## AlH3(N(CH3)3) adsorbed on Al-terminated γ-TiAl(110) precovered with 17.5 Al per nm², simulation cell of 1.37 nm² in the surface plane
rev-vdW-DF2 results
nearest-neighbor distance from adsorbate Al to surface Al: 2.65 Å
closest H(ads)–Al(surf) contact: 1.71 Å
Al–N bond length in the adsorbate: 2.10 Å
longest C-N bond length in the adsorbate: 1.49 Å
longest Al-H bond length in the adsorbate: 1.82 Å

## Al(C$_{2}$H$_{5}$)$_{2}$ adsorbed on the Al-terminated NiAl(100) surface
rev-vdW-DF2 results
nearest-neighbor distance from adsorbate Al to surface Al: 2.69 Å
closest C(ads)–Al(surf) contact: 2.14 Å
longest Al-C bond length in the adsorbate: 2.34 Å
C–C bond distance in the adsorbate: 1.53 Å